Calculated properties

With r2SCAN meta-GGA, we obtain for D022 VPd3 [I4/mmm] a reflectance (450 nm) of 64 %, a reflectance (550 nm) of 59 %, a reflectance (633 nm) of 61 % and a reflectance (650 nm) of 62 %. Calculations on P4Ta [No. 15] with r2SCAN meta-GGA yield a reflectance (450 nm) of 40 %, a reflectance (550 nm) of 44 %, a reflectance (633 nm) of 43 % and a reflectance (650 nm) of 43 %.